pristine W(100), one impact of a neutral 25 eV He atom, projectile launched perpendicular to the surface, aimed to miss one top-layer tungsten atom by 1.46 Å and another by 1.59 Å, 0 K target, depths taken from the highest host atom, negative above it
functional: r2SCAN molecular dynamics
remark: one trajectory, not a mean
distance from the projectile to its nearest atom (at 12.5 fs): 1.22 Å
distance from the projectile to its nearest atom (at 15.7 fs): 1.41 Å
distance from the projectile to its nearest atom (at 34.3 fs): 1.35 Å
distance from the projectile to its nearest atom (at 44.2 fs): 1.07 Å
distance from the projectile to its nearest atom (at 52.7 fs): 1.79 Å
distance from the projectile to its nearest atom (at 78.7 fs): 1.72 Å

pristine Pt(111), one impact of a neutral 14.3 eV Xe atom, approach at 45° from perpendicular, extrapolated incoming path passing two first-layer Pt atoms at 1.69 and 0.41 Å, target temperature 0 K, depth increasing inward from the highest host atom
functional: r2SCAN molecular dynamics
remark: one trajectory, not a mean
distance from the projectile to its nearest atom (at 77.5 fs): 2.09 Å
distance from the projectile to its nearest atom (at 91.4 fs): 2.32 Å
distance from the projectile to its nearest atom (at 128.8 fs): 2.37 Å
distance from the projectile to its nearest atom (at 165.8 fs): 3.41 Å
distance from the projectile to its nearest atom (at 202.2 fs): 3.93 Å
distance from the projectile to its nearest atom (at 238.6 fs): 4.53 Å

Si(100)-2×1 fully covered by Br-Si-Si-Br dimers, one impact of a neutral 35 eV Ar atom, incident along the normal, aimed at a point 0.1 Å from the highest Si atom, on a line that passes 0.77 Å from Br 2.1 Å above the top and 0.10 Å from Si at the top, slab at 0 K, depths below the host's highest atom, negative above it
functional: r2SCAN molecular dynamics
remark: one trajectory, not a mean
distance from the projectile to its nearest atom (at 32.4 fs): 2.20 Å
distance from the projectile to its nearest atom (at 41 fs): 2.03 Å
distance from the projectile to its nearest atom (at 69.5 fs): 3.21 Å
distance from the projectile to its nearest atom (at 82.8 fs): 3.47 Å
distance from the projectile to its nearest atom (at 95.6 fs): 3.56 Å
distance from the projectile to its nearest atom (at 122.6 fs): 4.06 Å